ScRhCuGa (space group F-43m) by r2SCAN meta-GGA -> free-carrier plasma energy without interband screening 5.55 eV, first (lowest) plasmon energy 14.18 eV, −ε1/ε2 at 633 nm 0.21, solar absorptance αs (opaque) 42 %, daylight transmission at 10 nm thickness 40 %, mean interband ε″ (800–2500 nm) 27